Calculated properties

formula & symmetry & system & functional & remark & result \\
\hline
amorphous In-Ga-Zn-O (In:Ga:Zn = 2:1:1) & - & Ga atom (bonded to 4 O at 1.81 to 1.88 Å), defect-free quenched configuration #6 & r²SCAN & such values missed their lab check; a learned potential made the glass & C_Q(⁷¹Ga) 11.7 MHz; η (EFG) 0.40 \\
Ir(CH3C(O)CC(CH3)O)(acac)2 adsorbed on Ir(211) & - & acac: acetylacetonate & optB88-vdW//rev-vdW-DF2 & the same calculation in rev-vdW-DF2 missed its lab check & formation energy (reference phases: Ir(s), CH$_{4}$(g), H$_{2}$O(g), H$_{2}$(g)) 12.60 eV \\
zinc-blende GaAs & F-43m & Co on Ga's site, charge -1, 3 unpaired electrons, no free-carrier scattering, 1e20 defects/cm³ & r2SCAN + T-matrix and Boltzmann transport & this method missed its lab check on dopants that give free carriers; the defect's scattering is probably a little low; leaves out scattering by the defect's spin or reorientation; the change in the bonds probably reaches beyond the atoms calculated & mean phonon-defect scattering rate at 0.5 THz (force-constant perturbation only) 0.0079 ns⁻¹; mean phonon-defect scattering rate at 1 THz (force-constant perturbation only) 0.15 ns⁻¹; mean phonon-defect scattering rate at 1.5 THz (force-constant perturbation only) 0.99 ns⁻¹; mean phonon-defect scattering rate at 2 THz (force-constant perturbation only) 5.6 ns⁻¹; mean phonon-defect scattering rate at 3 THz (force-constant perturbation only) 5.9 ns⁻¹; mean phonon-defect scattering rate at 4 THz (force-constant perturbation only) 2.2 ns⁻¹ \\
first intermediate formed when HF$_{2}$⁻ cleaves the Si-N bond of Si(NH$_{2}$)$_{2}$F-NHSiH$_{3}$ (a silicon nitride model cluster) in water & - & 6 further explicit waters, etchant at 1 mol/L, associative path; at this point: adduct & ωB97M-V/SMD//B3LYP-D4 & - & Si-N WBO (bond to leaving group) 0.79; charge of the central Si in Knizia's intrinsic atomic orbital scheme 1.85 e; leaving-nitrogen IAO charge -1.18 e \\
Chevrel-phase Mo$_{6}$SnSe$_{8}$ & - & relaxed using the r2SCAN functional & HSE06 & - & G/A (ballistic) across (0001) 0.124 ×10¹⁵ S/m²; G/A (ballistic) across (10$\bar{1}$0) 0.101 ×10¹⁵ S/m²; G/A (ballistic) across (11$\bar{2}$0) 0.101 ×10¹⁵ S/m²; G/A (ballistic) across (10$\bar{1}$1) 0.110 ×10¹⁵ S/m² \\
HfO2 & Pca21 & Ta on Hf's site & G₀W₀@r2SCAN + r2SCAN relaxation energies & spin-orbit coupling matters here, and is left out; less sure for a partly filled d or f shell; an unsure finite-size correction; the host's gap may be too narrow; not converged with the cell's size; not checked against measurements & (−3/−5) thermodynamic transition level above the valence band edge 5.77 eV \\
amorphous Si$_{3}$N$_{4}$ with surface densities of 4.3 NH$_{2}$ and 4.3 NH per nm² & - & reaction N-H* + Si2Cl6 → N-SiCl3* + SiHCl3, 1.16 nm² supercell & HSE06-D3(BJ)//r2SCAN+rVV10 & not checked against measurements; its edge-sharing tetrahedra may be unusually reactive; one patch of a glass that a learned potential made; the slab has a lower form & reaction energy to the adsorbed products, relative to the separated reactants -1.73 eV; net reaction energy with reactants and products at infinite separation -1.15 eV; product desorption energy 0.58 eV \\
one Bi atom on a perfect, vacancy-free 1H-MoTe$_{2}$ ML sheet (freestanding) & - & - & RPBE on r2SCAN+rVV10 geometries & the same calculation in r2SCAN+rVV10 missed its lab check & adsorption energy at the most stable site, relative to the isolated atom (positive = bound) 0.00 eV; ΔE$_{TS}$ for atom permeation, referenced to the gas-phase atom 1.50 eV \\
rearranged, otherwise bare β-Ga$_{2}$O$_{3}$(010) slab with H adatoms at an areal density of 14.6 nm⁻² & - & 1.37 nm² surface cell & r2SCAN+rVV10 & a rebuilt layer, which a real surface needn't reach; from a provisional projection & ICOHP(H-O), mean for added H bonded to 1 O -9.29 eV; mean H-O bond order (ICOBI) for added H bonded to 1 O 0.78 \\
Si(CF$_{3}$)Cl$_{2}$⁻ + Cl dissociation channel of electron attachment to an isolated Si(CF$_{3}$)Cl$_{3}$ molecule & - & - & r2SCAN-D4//ωB97X-D3(BJ) & not checked against measurements & reaction threshold energy from thermochemistry at 0 K 1.80 eV \\
gaseous ReO(NMe2) & - & name: (dimethylamido)oxorhenium & ωB97M-V without VV10//ωB97X-D3(BJ) & not checked against measurements & mean static electronic polarisability 13.2 Å³ \\
amorphous gallium-zinc oxide (2:1 Ga:Zn) & - & O atom (bonded to 3 Ga; 2.68 Å from the defect) at an O vacancy holding one H (charge -1; as H on metal; the missing O was bonded to 3 Ga; nearest metals Ga at 1.4 Å, Ga at 1.6 Å, Ga at 2.2 Å, Ga at 3.4 Å and Zn at 3.4 Å) & r²SCAN & not checked against measurements; a learned potential made the glass; metals trap two of the electrons, and in HSE06 such forms are almost never as stable as charge +1; without the cell's charged background, about 0.2 eV higher per unit of positive charge; with the core hole its sign may differ & initial-state O 1s core-level binding energy shift relative to the O average in the defect-free film -0.20 eV; O 1s BE shift (initial state only, same atom, defective minus pristine) -0.18 eV \\
rutile germania & P4$_{2}$/mnm, tetragonal & Si at the Ge position (Si$_{Ge}$), isotropic average, with 1e20 neutral defects per cm³ & PBEsol (partly with r2SCAN force constants) + T-matrix and Boltzmann transport & the same calculation in r2SCAN missed its lab check & lattice thermal conductivity κ$_{L}$ at 200 K 69.7 W/m·K; lattice thermal conductivity κ$_{L}$ at 400 K 29.5 W/m·K; lattice thermal conductivity κ$_{L}$ at 600 K 18.8 W/m·K \\
the (32-51) twin boundary in WC-type WC & - & - & LAK + Landauer transport & the same calculation in r2SCAN missed its lab check on pure metals' clean boundaries; a lower structure may exist & RA 13.7 fΩ m²; average reflection probability R 73.6 %; Landauer conductance divided by cross-sectional area 0.05382 ×10¹⁵ S/m² \\
dried amorphous SiO2, with strained, exposed Si and 1.4 free OH per nm² & - & reaction RuO4 → RuO3* + O* (opening one of the surface's Si-O bonds), 1.45 nm² cell & HSE06-D3(BJ)//r2SCAN+rVV10 & not checked against measurements; one patch of a glass that a learned potential made; the slab has a lower form & reaction energy from the separated reactants to the adsorbed products, with the surface annealed -1.17 eV \\
clean Ru(0001) surface & - & reaction [C4H7O]* + Ru(chd)(CO)3 → [C4H7O]Ru(chd)(CO)2* + CO (Ru(chd)(CO)3 = tricarbonyl(1,3-cyclohexadiene)ruthenium) at a full inhibitor layer of butanal (bound by butanal → C4H7O* + ½ H2; 3.8 per nm²), less one molecule per cell,, cell footprint 1.57 nm², gas pressure set to 10 Pa & transition-state theory on rev-vdW-DF2//r2SCAN+rVV10 & not checked against measurements; a spectator ligand has slipped on or left its metal; from a constrained structure, not a true saddle; the top may be a constrained point on the way into the layer; with estimated vibrations & log10(net TOF / s⁻¹) at 150 °C, without competing reactions -6.8; log10(net TOF / s⁻¹) at 250 °C, without competing reactions -5.9; log10(net TOF / s⁻¹) at 350 °C, without competing reactions -5.3 \\
elementary step CH$_{3}$C(CH$_{2}$)NC(CH$_{3}$)NCCH$_{2}$* → CH$_{2}$C(CH$_{2}$)NC(CH$_{3}$)NCCH$_{2}$* + H* on the Ni-terminated (100) surface of δ-Ni$_{2}$Si (axes b < a < c) & - & - & optB88-vdW//rev-vdW-DF2 & not checked against measurements & reaction energy relative to isolated adsorbed species, without coadsorbate interactions 0.34 eV \\
InGaZnO$_{4}$ (amorphous, low density, 5.53 g/cm³) & - & Ga atom (bonded to 4 O; 3.28 Å from the defect) at an O vacancy holding two H (charge +2; as one H on metal and a hydroxyl; the missing O was bonded to 1 In, 1 Ga and 1 Zn; nearest metals Zn at 1.9 Å, In at 2.1 Å, Ga at 2.7 Å, Zn at 3.4 Å and Zn at 3.4 Å) & r²SCAN & such values missed their lab check; a learned potential made the glass & C_Q(⁷¹Ga) 16.3 MHz; η (EFG) 0.87 \\
polar orthorhombic (Pca21) ZrO2 with Gd on 12.5% of the cation sites and Nb on 12.5% of the cation sites & - & stress-free, one quasi-random Zr24Gd4Nb4O64 cell & HSE06 on r2SCAN+rVV10 geometries & not checked against measurements; 4f levels left out & calculated electronic band gap (counting any defect levels) 4.60 eV \\
reaction Ti(N(CH3)2)2Cl* + AlH(CH3)2Cl* → Ti(N(CH3)2)2(CH3)Cl* + AlH(CH3)Cl* on Al-terminated Al3Ti(110) & - & - & r2SCAN+rVV10//rev-vdW-DF2 & this method puts whole depositions too far uphill & reaction energy relative to isolated adsorbed species, without coadsorbate interactions 0.02 eV \\
CuAu-type In$_{0.5}$Ga$_{0.5}$As & - & interstitial Mg (Mg$_{i}$) diffusion, an ordered alloy, path: the lowest for long-range travel within one plane, charge +2 & r²SCAN & a rival form or path lies close; not checked against measurements & ΔV$_{m}$ (> 0 if the migration barrier rises under compression) 3.3 Å³; dE_m/dε for in-plane biaxial strain, (001) plane (ε > 0 in tension) -18 meV/%; lowest slope of migration energy versus tensile strain among orientations, uniaxial stress along [100] (tetragonal axes) -15 meV/%; (∂E$_{m}$/∂ε)_max over orientations, uniaxial stress along [100] in the tetragonal setting, tension positive -3 meV/% \\
Si(100)-(2×1):H,NH$_{2}$ (one of each per dimer, NH$_{2}$ at the same end of every dimer in a row) & - & band of the rock of NH2 bonded to Si (4 modes per cell), cell area 1.2 nm² & r2SCAN+rVV10 & not checked against measurements; this method's intensities are noisy on Si and Ge, and weak ones by twofold or more & IR band intensity per simulation cell (electric field along the surface normal) 0.0 km/mol \\
an O vacancy with added 2 H near the interface of monoclinic HfO2(001) on amorphous SiO2 & - & 0.5 Å into the monoclinic HfO2 from interface 2 & HSE06 & one site in one model; includes a wider rearrangement of the stack; a nearby site is lower; a lower state of another sort isn't counted; not checked against measurements & binding energy (positive if bound) relative to 2 separate atoms of interstitial H 3.2 Å into the amorphous SiO2 (Fermi level at mid-gap of monoclinic HfO2) -0.33 eV \\
elementary step WOF$_{4}$* + * → WOF$_{3}$* + F* on W(110) & - & - & rev-vdW-DF2 & this method missed its lab check & barrier height from the adsorbed reactant to the transition state 0.15 eV; E$_{TS}$ − E(gas-phase reactant) -2.72 eV \\
dissociative electron attachment to gas-phase CF$_{3}$O yielding F⁻ and COF$_{2}$ & - & parent molecule: trifluoromethoxy radical & CCSD(T)//ωB97X-D3(BJ) & not checked against measurements & reaction threshold energy from thermochemistry at 0 K -2.34 eV \\
zinc-blende boron phosphide & F$\bar{4}$3m, cubic & Ta at the B position (Ta$_{B}$), charge q = 0, 2S = 2 & HSE06 & from a small supercell, whose images affect the defect strongly & radial distance R of the 4 nearest P atoms from Ta 2.29 Å; stretching force constant between tantalum and each of its 4 nearest phosphorus atoms 19.2 eV/Å² \\
self-trapped holes (a peroxide at charge +2) in amorphous In-Zn oxide (In:Zn = 1:1) & - & on atoms within a few Å of an O site at the top of the valence band, originally bonded to Zn at 1.95 Å, Zn at 1.97 Å, Zn at 2.16 Å, In at 2.17 Å & DD-PBE0 & a learned potential made the glass; not checked against measurements, and a related check on crystals missed; one site in one model & (+2/0) thermodynamic transition level below the conduction band edge 1.20 eV; (+2/0) thermodynamic transition level above the valence band edge 1.33 eV \\
clean TiN(100) & - & reaction [CHO2]* + MoO2Cl2 → Cl* + [CHO2]MoO2Cl* at a full inhibitor layer of HCOOH (bound by HCOOH → CHO2* + ½ H2; 5.6 per nm²), cell footprint 1.78 nm², gas pressure set to 10 Pa & transition-state theory on optB88-vdW//r2SCAN+rVV10 & not checked against measurements; from a constrained structure, not a true saddle; in the adsorbed product the ligand only bridges to the surface; the constraint may raise the top; with estimated vibrations & decadic logarithm of the reverse reaction rate constant, k in s⁻¹, at 400 °C 8.5 \\
the aqueous cleavage of the Si-Ge bond of SiH(GeH3)2-GeH3 (a cluster model of SiGe) by F⁻ & - & 3 further explicit waters, etchant at 1 mol/L, associative path & ωB97M-V/C-PCM//B3LYP-D4 & this method missed its lab check; ωB97M-V's barriers for Ge and SiGe are far above those from measured etch rates & activation free energy at 25 °C (largest rise from the reactants or any earlier minimum) 84.4 kJ mol⁻¹; per-bond log10 TST rate (rate in s⁻¹) for 1 M etchant at T = 25 °C -2.0 \\
splitting of a free MoOI$_{2}$ molecule into neutral MoOI and I fragments & - & - & PBE0-D3(BJ)//ωB97X-D3(BJ) & not checked against measurements & BDE(0 K) 3.15 eV \\
gas-phase dissociative ionization e⁻ + ScCl2(OiPr) → ScCl2⁺ + OiPr + 2 e⁻ & - & - & B2GP-PLYP-D3(BJ)//ωB97X-D3(BJ) & not checked against measurements & reaction threshold energy from thermochemistry at 0 K 12.42 eV \\
amorphous In-Ga-Zn-O (In:Ga:Zn = 10:1:1) & - & O atom (bonded to 3 In; 3.14 Å from the defect) at an O vacancy (charge +2; the missing O was bonded to 3 In; nearest metals In at 1.7 Å, In at 2.3 Å, In at 2.4 Å, In at 3.1 Å and In at 3.3 Å) & r²SCAN & such values missed their lab check; a learned potential made the glass; includes a lasting rearrangement of the glass & electric quadrupole coupling constant C_Q of the O-17 nucleus 3.93 MHz; η (EFG) 0.31 \\